B3LYP-D4/C-PCM with no outer waters gives [VO3(OH)]²⁻ in aqueous solution (tetrahedral, singlet) a V–O(oxido) bond length of 1.678 Å and a V–O(hydroxide) bond distance of 1.878 Å.
B3LYP-D4/C-PCM with no outer waters predicts that [VO2(H2O)4]⁺(aq) (distorted octahedral, singlet) has a V–O(oxido) bond length of 1.603 Å, a shortest V–O(water) distance of 2.057 Å and a greatest vanadium–oxygen bond length to an aqua ligand of 2.256 Å.